Compound & Symmetry & System & Functional & Remark & Result & expt. \\
\hline
B₃As₂Sb & I4̄m2, no. 119 & +2% isotropic strain within the (001) plane & DD-RSH-CAM & - & computed band gap 1.2 eV & - \\
BiSbSiO₅ & Cm, no. 8 & - & MACE-MPA-0+D3(BJ) (machine-learned potential) & - & energy of formation -2.1 eV per atom & - \\
POFCl₂ & P2₁/c, no. 14 & at 4 GPa & MACE-MPA-0+D3(BJ) (machine-learned potential) & - & volume 18 Å³ per atom & - \\
BaMgAl & I4/mmm, no. 139 & - & HSE06 & - & volume 32 Å³ per atom & - \\
Ba₂Ag₅LaSe₅S & Cm, no. 8 & - & HSE06 & doubtful: it includes the strain energy of another functional's geometry & energy of formation -1.2 eV per atom & - \\
HfTaNi4Si4 & Cmmm & at 5 GPa & r2SCAN & - & lattice constant a 5.102 Å; lattice constant b 9.741 Å; lattice constant c 5.099 Å; density 9.259 g/cm³; mean distance to the nearest neighbour 2.335 Å; shortest distance from Ta to its first shell of neighbours 2.791 Å & - \\
HfZrMoRh & P4mm, no. 99 & - & HSE06 & - & volume 18 Å³ per atom & - \\
Sn₂PbSi & P6̄m2, no. 187 & - & r2SCAN+SOC & - & energy of formation 0.2 eV per atom & - \\
Cd₃Mg₃S₄Se₂ & P3m1, no. 156 & - & PBEsol & - & hole mass (harmonic mean over directions) 0.536 m_e; shear modulus (Hill average) 16.29 GPa; Young's modulus (Hill average) 44.52 GPa; elastic constant C11 79.31 GPa; elastic constant C12 47.43 GPa & - \\
MgCdS2 & P-4m2 & - & PBEsol on HSE06 bands + SOC & - & hole mobility at 300 K (in the basal plane) 20.10 cm²/(V s); hole mobility at 300 K (along c) 17.15 cm²/(V s); hole mobility at 300 K (in the strained plane, on average) 20.10 cm²/(V s); hole mobility at 300 K (normal to the strained plane) 17.15 cm²/(V s) & - \\
Sc₄Sb₃S & Cmmm, no. 65 & - & PBEsol & - & density of states within about 0.2 eV of the Fermi level 0.349 states/eV per atom; shear modulus (Hill average) 44.27 GPa; Young's modulus (Hill average) 111.6 GPa; Poisson's ratio (Hill average) 0.260; longitudinal speed of sound in a polycrystal 5.074 km/s; transverse speed of sound in a polycrystal 2.889 km/s & - \\
Ni2B & I4/mcm & at 3 GPa & HSE06 & without LO-TO splitting & top optical phonon 471 cm⁻¹ & - \\
Nb₂AgCl₁₂ & P1̄, no. 2 & - & LDA & doubtful: the average over energy may be far from the value at the Fermi level itself, and can even change the other way & density of states within about 0.4 eV of the Fermi level 0.299 states/eV per atom & - \\
B3 beryllium telluride & - & +2.4% isotropic strain within the (110) plane & HSE06 & - & computed smallest direct gap 4.018 eV & unstrained BeTe (F-43m): smallest direct gap = 4.2 eV \\
VRuFe4 & F-43m & - & PBEsol & doubtful & bulk modulus 237 GPa & - \\
TaCrC & P3m1, no. 156 & - & r2SCAN & doubtful: the cells may be in different spin or electronic states, so their differences needn't come from the stated change; without LO-TO splitting & top optical phonon 658 cm⁻¹ & - \\
Ga₄PN₃ & Pm3̄m, no. 221 & - & PBEsol & doubtful: the cell and its end members may not have kept one structure & energy of mixing from GaN and GaP in the Fm-3m structure 374.8 meV/atom & - \\
Ti₂MoCu & Fm3̄m, no. 225 & - & v2-sregTM & - & computed band gap 0.0 eV & - \\
Zr₃NiAgCuAl₃ & P6̄, no. 174 & - & PET-OMat-S (machine-learned potential) & - & energy of formation -0.4 eV per atom & - \\
HfTa₂Ru₃ & P4/mmm, no. 123 & - & HSE06 & - & density of states within about 0.2 eV of the Fermi level 0.771 states/eV per atom & - \\
KBiO₂ & C2/c, no. 15 & - & GLLB-SC & - & computed smallest direct gap 3.572 eV & - \\
AlB₄N₅ & I4̄, no. 82 & +3% isotropic strain within the (001) plane & PBEsol & - & computed smallest direct gap 4.888 eV & - \\
PdNi₂InSb & P3m1, no. 156 & at 2.5 GPa & r2SCAN & - & density of states within about 0.2 eV of the Fermi level 0.505 states/eV per atom & - \\
MgY₂O₄ & Cmce, no. 64 & - & PBEsol & - & lowest optical phonon at the zone centre (negative if imaginary) -131.2 cm⁻¹; mean electronic relative permittivity 4.389; long-wavelength refractive index (mean over directions) 2.095 & - \\